Simulation summary

formula, symmetry, case, functional, "rise of the phonon-limited resistivity with temperature at 300 K in r2SCAN, with any correction for spin-orbit coupling [% per K]"
Ba2PtIn3, No. 8, -, "Ziman's formula (on r2SCAN's electron-phonon coupling, with PBEsol's spin-orbit correction)", 0.340
TaNbC2, No. 166, -, "Ziman's formula (on r2SCAN's electron-phonon coupling, with PBEsol's spin-orbit correction)", 0.398
Ca2Pt2Ge, No. 15, -, "Ziman's formula (on r2SCAN's electron-phonon coupling, with PBEsol's spin-orbit correction)", 0.353
Pt2Au, No. 164, -, "Ziman's formula (on r2SCAN's electron-phonon coupling, with PBEsol's spin-orbit correction)", 0.346
MgNi2Sn2, Pmmn, -, "Ziman's formula (on r2SCAN's electron-phonon coupling, with PBEsol's spin-orbit correction)", 0.355
HfTiSb, No. 139, spin-orbit: if heavy, "Ziman's formula (on r2SCAN's electron-phonon coupling, with PBEsol's spin-orbit correction)", 0.366
Y2SiTe, No. 166, -, "Ziman's formula (on r2SCAN's electron-phonon coupling, with PBEsol's spin-orbit correction)", 0.381
YbCd, Pm-3m, -, "Ziman's formula (on r2SCAN's electron-phonon coupling, with PBEsol's spin-orbit correction)", 0.341
PbLa4Se3, No. 139, -, "Ziman's formula (on r2SCAN's electron-phonon coupling, with PBEsol's spin-orbit correction)", 0.347
Zr10Ga3Bi3, No. 189, -, "Ziman's formula (on r2SCAN's electron-phonon coupling, with PBEsol's spin-orbit correction)", 0.353
Sc4SbTe4, No. 12, -, "Ziman's formula (on r2SCAN's electron-phonon coupling, with PBEsol's spin-orbit correction)", 0.363
Hf6CN2, No. 162, -, "Ziman's formula (on r2SCAN's electron-phonon coupling, with PBEsol's spin-orbit correction)", 0.387
Os2Al3, No. 139, -, "Ziman's formula (on r2SCAN's electron-phonon coupling, with PBEsol's spin-orbit correction)", 0.384
ScHf2N3, No. 164, -, "Ziman's formula (on r2SCAN's electron-phonon coupling, with PBEsol's spin-orbit correction)", 0.436
Th5Sc3, No. 123, -, "Ziman's formula (on r2SCAN's electron-phonon coupling, with PBEsol's spin-orbit correction)", 0.346
SrLa2Te3, No. 12, spin-orbit: if heavy, "Ziman's formula (on r2SCAN's electron-phonon coupling, with PBEsol's spin-orbit correction)", 0.342
Y3Bi2Te, I4/mmm, -, "Ziman's formula (on r2SCAN's electron-phonon coupling, with PBEsol's spin-orbit correction)", 0.348
Ti2Re, No. 164, -, "Ziman's formula (on r2SCAN's electron-phonon coupling, with PBEsol's spin-orbit correction)", 0.380
orthorhombic ditungsten carbide, -, -, "Ziman's formula (on r2SCAN's electron-phonon coupling, with PBEsol's spin-orbit correction)", 0.380
Y4ThN5, No. 12, spin-orbit: if heavy, "Ziman's formula (on r2SCAN's electron-phonon coupling, with PBEsol's spin-orbit correction)", 0.462
AcCdIn, No. 12, -, "Ziman's formula (on r2SCAN's electron-phonon coupling, with PBEsol's spin-orbit correction)", 0.340
Tl7Pb5, Pmm2, -, "Ziman's formula (on r2SCAN's electron-phonon coupling, with PBEsol's spin-orbit correction)", 0.335
L12 TiPt3, -, -, "Ziman's formula (on r2SCAN's electron-phonon coupling, with PBEsol's spin-orbit correction)", 0.359
Hf2NiGa3, No. 8, -, "Ziman's formula (on r2SCAN's electron-phonon coupling, with PBEsol's spin-orbit correction)", 0.353
Sr2IrO3, No. 71, -, "Ziman's formula (on r2SCAN's electron-phonon coupling, with PBEsol's spin-orbit correction)", 0.416
Hf3N, R-3c, -, "Ziman's formula (on r2SCAN's electron-phonon coupling, with PBEsol's spin-orbit correction)", 0.379
beta-tin, No. 141, -, "Ziman's formula (on r2SCAN's electron-phonon coupling, with PBEsol's spin-orbit correction)", 0.342
Ta3SiC2, No. 194, -, "Ziman's formula (on r2SCAN's electron-phonon coupling, with PBEsol's spin-orbit correction)", 0.387
TaMo7, No. 71, -, "Ziman's formula (on r2SCAN's electron-phonon coupling, with PBEsol's spin-orbit correction)", 0.381
ScHf3N, No. 31, -, "Ziman's formula (on r2SCAN's electron-phonon coupling, with PBEsol's spin-orbit correction)", 0.374
Lu5GeS5, No. 12, -, "Ziman's formula (on r2SCAN's electron-phonon coupling, with PBEsol's spin-orbit correction)", 0.370
Y6Mg5Sn, No. 65, -, "Ziman's formula (on r2SCAN's electron-phonon coupling, with PBEsol's spin-orbit correction)", 0.357